| formula | case | method | remark | quadrupole coupling C_Q of ¹⁷O [MHz] |
|---|---|---|---|---|
| low-density amorphous InGaZnO4 (4.75 g/cm³) | O atom (bonded to 1 In and 2 Ga; 3.47 Å from the defect) at interstitial H (charge +1; as a hydroxyl; nearest metals Ga at 2.6 Å, In at 2.8 Å, Ga at 2.9 Å, Zn at 3.0 Å and Zn at 3.4 Å) | HSE06 on r²SCAN geometries | such values missed their lab check; a learned potential made the glass | 5.91 |